First-principles data

NaAgTlPO4 (space group I-4) by RPA@r²SCAN -> heat of formation -1.75 eV/atom
ordered Cd0.5Hg0.5Se (space group Fd-3m) by TM -> DOS near EF (about ±0.4 eV) 0.389 states/eV per atom